Computed values

Q: What does CCSD(T)//ωB97X-D3(BJ) give for the gas-phase DEA reaction CuH2 + e⁻ → CuH + H⁻ (remark: not checked against measurements)?
A: The minimum energy thermochemically required for the reaction at 0 K is 0.49 eV.

Q: What does CCSD(T)//ωB97X-D3(BJ) give for the gas-phase ion-pair formation e⁻ + SnF2Br → SnF2⁺ + Br⁻ + e⁻ (remark: not checked against measurements)?
A: The minimum energy thermochemically required for the reaction at 0 K is 8.89 eV.

Q: What does PBE0-D3(BJ)/SMD//B3LYP-D4 give for the aqueous cleavage of the Si-O bond of SiF3-OSO2OH (a cluster model of SiO2 in sulfuric acid) by water (helped by H3PO4) (plus 3 explicit H2O, etchant conc. 1 M, proceeding associatively) (remark: this method missed its lab check; a lower path may exist)?
A: The Gibbs energy of activation at 25 °C taken as the largest increase from the reactants or any preceding minimum on or off the reaction path is 35.9 kJ mol⁻¹ and the log10 of the per-bond transition state theory rate in s⁻¹ at 25 °C in 1 M etchant is 6.5.

Q: What does ωB97M-V//r²SCAN+rVV10 give for AlMe3 adsorbed on GaN(0001), with three F for every four top Ga atoms (molecularly adsorbed at 0.95 per nm²) (remark: not checked against measurements; the slab has an unscreened polarization field; at best metastable, as a reacted form is lower in r2SCAN+rVV10; a bond of the surface opens)?
A: The adsorption energy relative to half a TMA dimer in the gas phase is -2.92 eV.

Task: estimate the ωB97X-D3(BJ) result for the gas-phase ligand exchange Cu(Me-amd) + AlH3 → CuH + AlH2(Me-amd) (Me-amd: N,N'-dimethylacetamidinate).
Answer: entropy of the singlet transition state for step 2 of 2 relative to the separated reactants at 298 K and 1 bar -164.8 J/(mol K) and change in zero-point energy from the free reactants to the transition state of step 2 of 2 on the singlet surface 11.7 kJ mol⁻¹

Q: What does r2SCAN meta-GGA give for an In atom (bonded to 6 O; to 5 O without the defect; 2.57 Å from the defect) at interstitial H (charge -1; as a hydroxyl; nearest metals Ga at 2.4 Å, In at 2.6 Å, In at 2.7 Å, In at 3.2 Å and In at 3.2 Å) in a-In–Ga–Zn–O with cation ratio In:Ga:Zn = 2:2:1 (remark: not checked against measurements; a learned potential made the glass; metals trap two of the electrons, and in HSE06 such forms are almost never as stable as charge +1; includes a lasting rearrangement of the glass; without the cell's charged background, about 0.2 eV higher per unit of positive charge; with the core hole its sign may differ)?
A: The initial-state chemical shift of the In 1s binding energy from its mean in the defect-free film is 0.52 eV and the In 1s binding energy shift in the initial-state approximation, relative to the same atom without the defect is 0.19 eV.

Q: What does r2SCAN meta-GGA give for tetragonal (P42/nmc) Hf0.5Zr0.5O2 with Gd on 12.5% of the cation sites, Si on 6.25% of the cation sites and compensating vacancies on 3.12% of the O sites (stress-free, one quasi-random Hf13Zr13Gd4Si2O62 cell) (remark: not checked against measurements; the tetragonal cell is distorted, and is tetragonal only on average)?
A: The short lattice constant of the pseudocubic cell is 5.096 Å, the intermediate pseudo-cubic cell parameter is 5.146 Å and the longest pseudocubic lattice constant is 5.167 Å.

Q: What does r2SCAN meta-GGA give for Rh on W's site in amorphous WN (mean over sites) (remark: not checked against measurements; a learned potential made the glass)?
A: The formation energy of the substitutional atom, bulk Rh and W references is 0.83 eV.

Q: What does RPBE give for P-for-Si substitution at the CSL interface of B20 CoSi(001) and TiN(111) (Ti-terminated) (A = 1.15 nm² per solute, coincidence lattice of 6:15 surface meshes, azimuthal rotation 0°, TiN strained by 1.5% and -2.4%) (remark: not checked against measurements; an idealized interface, with no sites tried inside the TiN; the interface was relaxed in a higher electronic state)?
A: The lowest segregation energy, referenced to a substitutional site in bulk CoSi (negative values favour segregation) is -0.87 eV.

Q: What does r²SCAN+rVV10//rev-vdW-DF2 give for HCl on the (111) surface of copper (remark: the same calculation in rev-vdW-DF2 missed its lab check on binding energies)?
A: The ΔG_ads (harmonic approximation, 200 °C, 10 Pa) is 0.65 eV, the ΔG_ads (harmonic approximation, 300 °C, 10 Pa) is 0.83 eV and the ΔG_ads (harmonic approximation, 400 °C, 10 Pa) is 1.01 eV.

Q: What does harmonic transition-state theory on rev-vdW-DF2 give for scission of surface-bound CHC(O)O into surface-bound CO2 and CH on Ru(10-11) (remark: this method missed its lab check on barriers)?
A: The log₁₀ of the forward rate constant kf (s⁻¹) at 200 °C is 7.6, the log₁₀ of the forward rate constant kf (s⁻¹) at 300 °C is 8.5, the log₁₀ of the forward rate constant kf (s⁻¹) at 400 °C is 9.2 and the log₁₀(k_−1/s⁻¹), reverse step, per site with θ = 1 for each reacting adsorbate, T = 300 °C is -0.8.

Q: What does r2SCAN meta-GGA give for the V_Si–H complex in dinickel silicide (Pnma) (Si vacancy creation plus H insertion beside 5 Ni, chemical potentials set by H2 gas and pure silicon) (remark: not checked against measurements)?
A: The heat of solution without zero-point correction is 1.89 eV and the E_sol (with ZPE) is 1.89 eV.

Task: estimate the scalar-relativistic r²SCAN result for an isolated pair of neutral Cs and W atoms (lowest electronic state found, positive if the W end is positive).
Answer: dipole moment with the atoms 1.5 Å apart -0.69 D, dipole moment with the atoms 1.6 Å apart -0.87 D, dipole moment with the atoms 1.8 Å apart -1.25 D, dipole moment with the atoms 2 Å apart -5.70 D, dipole moment with the atoms 2.2 Å apart -6.04 D and dipole moment with the atoms 2.4 Å apart -6.57 D

Task: estimate the rev-vdW-DF2 result for a MoSSe/MoSe2 heterobilayer with AbA CaC stacking (MoSSe on top, S-Mo-Se from bottom to top) (sites labeled bottom to top, uppercase for anions and lowercase for cations, strained to the same lattice parameter) (remark: not checked against measurements; sensitive to the choice of valence shells).
Answer: stacking energy relative to AbA BcB 7.58 meV per unit cell and vdW gap d_vdW (atomic plane to atomic plane) 3.085 Å

Q: What does r²SCAN+rVV10 give for Si(nPr)Cl3 adsorbed on Si0.5Ge0.5(100)-(2×1), with one H on each dimer atom (coverage 0.82 per nm², intact) (remark: one random arrangement of the alloy)?
A: The deformation energy of the surface is 0.01 eV, the energy cost of distorting the adsorbate from its free geometry to its adsorbed geometry is 0.00 eV, the adsorbate-slab interaction energy, excluding deformation energies is -0.42 eV and the nonlocal dispersion component of E_ads is -0.35 eV.

Task: estimate the transition-state theory on r²SCAN+rVV10 (no better than guessing on published processes) result for the initial uptake of (2,4-dimethylpentadienyl)(ethylcyclopentadienyl)ruthenium after the inhibitor bis(dimethylamino)dimethylsilane (100 Pa; a layer with a one-molecule gap in each cell wherever it stays) on bare TiN(100) versus amorphous Si3N4 with 4.3 NH2 and 4.3 NH per nm² (precursor at 10 Pa) (remark: this method missed its lab check on sticking probabilities; first steps on ideal surfaces, not a film's selectivity; one patch of a glass that a learned potential made; the limits are for a further step that takes 1 s or no time; the slab has a lower form; this approach missed its lab check on selectivity; uptake on Si3N4 may be too low; uptake on TiN(100) is rough).
Answer: lower-bound log₁₀ uptake-rate ratio, TiN(100)/Si3N4, at 150 °C -11.5, lower-bound log₁₀ uptake-rate ratio, TiN(100)/Si3N4, at 350 °C 3.8, upper bound on log10(r_TiN(100)/r_Si3N4) at 150 °C -3.8 and upper bound on log10(r_TiN(100)/r_Si3N4) at 350 °C 7.6